DFT results

We ran LDA on substitutional Cd on the Zn site in monoclinic Sr2ZnNSb (space group P2_1/m, no. 11) (1 out of 8) (remark: doubtful: it includes the strain energy of another functional's geometry) and found that its energy of substitution is 0.58 eV.

When Cl substituting for S in Cd3STe2 (space group Imm2) (1 in 5) is calculated with r2SCAN, the energy of substitution is 0.71 eV.

When Se substituting for S (site 1 of 6) in Na2In2SiS6 (space group Cc) (1 in 24) is calculated with r2SCAN, the energy of substitution is 0.19 eV.

When Co substituting for As in Rh2Ni2AsP (space group P4mm) (1 in 4) is calculated with MS1 (remark: doubtful: it includes the strain energy of another functional's geometry), the energy of substitution is 2.42 eV.

We ran SevenNet-0 (machine-learned potential) on substitutional Ag on the Ta site in B-Ta2O5 (1 out of 8) and found that its energy of substitution is 12.97 eV.

When P substituting for N in Ti4SnSiN2 (space group P-6m2) (1 in 8) is calculated with HSE06, the energy of substitution is 2.59 eV.

When substitutional Au on the Rh site in orthorhombic niobium rhodium arsenide (NbRhAs2) (space group Pnma, no. 62) (1 out of 8) is calculated with MACE-MPA-0 (machine-learned potential), the energy of substitution is 1.41 eV.

We ran HSE06 on substitutional Ti on the vanadium site (next to 4 Al, 1 Mn and 9 V) in tetragonal V4MnAl intermetallic (space group P4/mmm, no. 123) (1 out of 16) and found that its energy of substitution is -0.30 eV.

We ran r2SCAN on substitutional Sr on the Mg site (2-fold site) in monoclinic magnesium boride (MgB7) (space group C2/m, no. 12) (1 out of 8) and found that its energy of substitution is -0.97 eV.

When substitutional O on the S site (site 2 of 3) in triclinic Cu2ZnSnS3Se (space group P1, no. 1) (1 out of 12) is calculated with r²SCAN+D3(BJ) (remark: doubtful: it includes the strain energy of another functional's geometry), the energy of substitution is -0.32 eV.

We ran r²SCAN+rVV10 on substitutional Ge on the Ta site in 2H-TaSe2 (space group P6_3/mmc, no. 194) (1 out of 8) and found that its energy of substitution is 3.70 eV.

We ran HSE06 on substitutional Mo on the Ti site (site 1 of 2) in tetragonal ordered Hf0.5Ti2.5NbN4 (space group I4/mmm, no. 139) (1 out of 10) and found that its energy of substitution is 3.00 eV.